First-principles data

At the r2SCAN+rVV10 with HSE06 band edges level, K<sub>2</sub>Te(110) deposited on Ca<sub>3</sub>BiN(110) shows a valence band lineup (K<sub>2</sub>Te measured from Ca<sub>3</sub>BiN) of -2.70 eV and a conduction band lineup (K<sub>2</sub>Te measured from Ca<sub>3</sub>BiN) of -0.623 eV.

According to r2SCAN+rVV10 with HSE06 band edges, SiGe(110) deposited on tetragonal PbTiO<sub>3</sub>(100) has a valence band lineup (SiGe measured from PbTiO<sub>3</sub>) of 2.23 eV and a conduction band lineup (SiGe measured from PbTiO<sub>3</sub>) of 0.379 eV.

At the r2SCAN+rVV10 level, ScSe(100) deposited on Rb<sub>2</sub>Te(110) (remark: this method failed a lab check: work of separation) shows a work of separation (WoS) of 0.345 J/m2.

At the r2SCAN meta-GGA level, the Hf–Cd<sub>2</sub>SeTe(001) interface shows a specific interfacial energy of -0.313 J/m2.

According to r2SCAN+rVV10, Hf(10-11) deposited on MgO(100) has a minimum distance across the interface d<sub>min</sub> of 2.23 Å and an interfacial dipole energy of 2.43 eV.

According to r2SCAN meta-GGA, Al<sub>3</sub>C<sub>6</sub>GaTa<sub>2</sub>Ti<sub>2</sub>V<sub>6</sub> (space group P-6m2) has a density of 6.80 g/cm^3, an energy above the convex hull of competing phases of 34 meV atom⁻¹, an E<sub>coh</sub> of 6.29 eV/atom and a density of states at the Fermi level of 0.46 per eV per atom.

According to r2SCAN+rVV10, Lu<sub>2</sub>Si<sub>2</sub>O<sub>7</sub>(110) deposited on Y<sub>2</sub>Si<sub>2</sub>O<sub>7</sub>(110) has a work of separation (WoS) of 2.72 J/m2, a minimum distance across the interface d<sub>min</sub> of 2.18 Å and an interfacial dipole energy of 0.379 eV.

According to r2SCAN+rVV10 with HSE06 band edges, ε-GaSe(0001) deposited on Bi<sub>2</sub>Te<sub>2</sub>S(0001) has a valence band lineup (GaSe measured from Bi<sub>2</sub>Te<sub>2</sub>S) of -0.0793 eV and a conduction band lineup (GaSe measured from Bi<sub>2</sub>Te<sub>2</sub>S) of 1.47 eV.

According to DFT (PBEsol), the (212) surface of ErIr2Pt (space group P4/mmm) has a surface formation energy of 2.14 J/m2.

At the r2SCAN+rVV10 level, P42/mnm ZnF2(101) on P42/mnm TiO2(100) shows a work of separation (WoS) of 1.82 J/m2, a minimum distance across the interface d<sub>min</sub> of 1.97 Å and an interfacial dipole energy of -0.499 eV.

At the r2SCAN+rVV10 with HSE06 band edges level, a SiH/BiOI heterobilayer shows a conduction band lineup (SiH measured from BiOI) of 2.13 eV.

At the r2SCAN+rVV10 level, Ir(100) deposited on cubic C(110), lattice match 3 shows a minimum distance across the interface d<sub>min</sub> of 2.03 Å.

At the r2SCAN meta-GGA level, HoPtAl intermetallic (space group P-62m) shows a rigidity modulus of 41 GPa and a Young's modulus of 111 GPa.

According to r2SCAN meta-GGA, an AlBa electrode on Al<sub>2</sub>O<sub>3</sub> (remark: a learned potential made the glass) has a metal work function after separation from the dielectric of 2.28 eV and an unrelaxed work of separation of 1.75 J/m2.

According to HSE06 with spin–orbit coupling, Ga<sub>0.0625</sub>In<sub>0.9375</sub>As/In<sub>0.25</sub>Al<sub>0.75</sub>As<sub>0.75</sub>Sb<sub>0.25</sub> grown on AlAs<sub>0.375</sub>Sb<sub>0.625</sub>(001) has a conduction band lineup (In0.25Al0.75As0.75Sb0.25 measured from Ga0.0625In0.9375As) of 1.03 eV, a valence band lineup (Ga0.0625In0.9375As measured from In0.25Al0.75As0.75Sb0.25) of 0.0790 eV, a calculated band gap E<sub>g</sub> of Ga0.0625In0.9375As of 0.334 eV and a calculated band gap E<sub>g</sub> of In<sub>0.25</sub>Al<sub>0.75</sub>As<sub>0.75</sub>Sb<sub>0.25</sub> of 1.45 eV.

At the r2SCAN+rVV10 level, R-3c AlF3(0001) on Fdd2 PtF4(100) shows a work of separation (WoS) of 1.71 J/m2, a minimum distance across the interface d<sub>min</sub> of 1.92 Å and an interfacial dipole energy of 0.423 eV.

At the r2SCAN+rVV10 with HSE06 band edges level, P3121 Te(10-10) on Cmcm InVO4(010) shows a valence band lineup (Te measured from InVO<sub>4</sub>) of 3.85 eV and a conduction band lineup (Te measured from InVO<sub>4</sub>) of -0.387 eV.

According to G₀W₀@r2SCAN, O<sub>2</sub>Si (space group I-43m) has a calculated minimum direct band gap (G0W0+SOC) of 10.05 eV and a calculated direct QP gap minus fundamental QP gap (G_0W_0, SOC included) of 0.20 eV.

According to r2SCAN+rVV10 with HSE06 band edges, Rh(001) bonded to CaO(001) has an E<sub>c</sub> − E<sub>F</sub> at the interface of 2.72 eV.

At the r2SCAN+rVV10 with HSE06 band edges level, a RhSi(100) contact on AlGa<sub>3</sub>N<sub>4</sub>(010) [wurtzite (11-20)] (remark: this method failed a lab check: a barrier's change between two metals on one substrate) shows an E<sub>c</sub> − E<sub>F</sub> at the interface of 1.42 eV and an E<sub>F</sub> − E<sub>v</sub> at the interface of 2.31 eV.

At the r2SCAN+rVV10 level, LaSb<sub>5</sub>O<sub>12</sub>(10-14) deposited on Gd<sub>2</sub>Ti<sub>2</sub>O<sub>7</sub>(110) shows a work of separation (WoS) of 1.20 J/m2, a minimum distance across the interface d<sub>min</sub> of 1.89 Å and an interfacial dipole energy of 0.227 eV.

According to HSE06 with spin–orbit coupling, Sn0.125Ge0.875/Sn0.125Si0.875 grown on Sn0.125Si0.875(001) has a conduction band lineup (Sn0.125Si0.875 measured from Sn0.125Ge0.875) of -0.300 eV, a valence band lineup (Sn0.125Ge0.875 measured from Sn0.125Si0.875) of 0.808 eV and a calculated band gap E<sub>g</sub> of Sn0.125Si0.875 of 0.829 eV.

At the r2SCAN+rVV10 level, hexagonal Co(0001) deposited on MgO(100) shows a minimum distance across the interface d<sub>min</sub> of 2.30 Å and an interfacial dipole energy of 1.90 eV.

According to r2SCAN+rVV10 with HSE06 band edges, KN<sub>3</sub>(001) deposited on LaCuO<sub>2</sub>(11-20) has a valence band lineup (KN<sub>3</sub> measured from LaCuO<sub>2</sub>) of 0.0120 eV and a conduction band lineup (KN<sub>3</sub> measured from LaCuO<sub>2</sub>) of 1.72 eV.

At the r2SCAN+rVV10 level, Pt(110) deposited on InSb(110) (remark: this method failed a lab check: work of separation) shows a work of separation (WoS) of 2.77 J/m2.

At the r2SCAN+rVV10 level, cubic CdSe(110) deposited on rhombohedral GeTe(11-20) shows a work of separation (WoS) of 0.669 J/m2, a minimum distance across the interface d<sub>min</sub> of 2.76 Å and an interfacial dipole energy of -0.0452 eV.

According to r2SCAN+rVV10, Cmcm TiSi2(010) on F-43m BP(110) (remark: this method failed a lab check: work of separation) has a work of separation (WoS) of 2.42 J/m2.

According to r2SCAN+rVV10, Fm-3m SrCl2(111) on P63/mmc WS2(0001) has a work of separation (WoS) of 0.195 J/m2, a minimum distance across the interface d<sub>min</sub> of 3.35 Å and an interfacial dipole energy of -0.0239 eV.

According to r2SCAN+rVV10 with HSE06 band edges, a V<sub>2</sub>AlC(10-10) contact on tetragonal GeO<sub>2</sub>(110), lattice match 2 (remark: this method failed a lab check: a barrier's change between two metals on one substrate) has an E<sub>c</sub> − E<sub>F</sub> at the interface of 0.0697 eV and an E<sub>F</sub> − E<sub>v</sub> at the interface of 3.68 eV.

At the r2SCAN with HSE06 band edges level, Os on SiGe(001) shows an E<sub>c</sub> − E<sub>F</sub> at the interface of 0.634 eV and an E<sub>F</sub> − E<sub>v</sub> at the interface of 0.400 eV.

According to r2SCAN+rVV10, magnesium mercury aluminum telluride (Mg<sub>4</sub>HgAl<sub>2</sub>Te<sub>8</sub>) (space group I-4m2) has a density of 4.62 g/cm^3, an energy above the convex hull of competing phases of 35 meV atom⁻¹ and an E<sub>coh</sub> of 3.09 eV/atom.

According to HSE06 with spin–orbit coupling, InAs/In<sub>0.3125</sub>Al<sub>0.6875</sub>As<sub>0.375</sub>Sb<sub>0.625</sub> grown on In<sub>0.75</sub>Ga<sub>0.25</sub>As(001) has a conduction band lineup (In<sub>0.3125</sub>Al<sub>0.6875</sub>As<sub>0.375</sub>Sb<sub>0.625</sub> measured from InAs) of 1.23 eV, a valence band lineup (InAs measured from In<sub>0.3125</sub>Al<sub>0.6875</sub>As<sub>0.375</sub>Sb<sub>0.625</sub>) of -0.207 eV, a calculated band gap E<sub>g</sub> of InAs of 0.316 eV and a calculated band gap E<sub>g</sub> of In<sub>0.3125</sub>Al<sub>0.6875</sub>As<sub>0.375</sub>Sb<sub>0.625</sub> of 1.34 eV.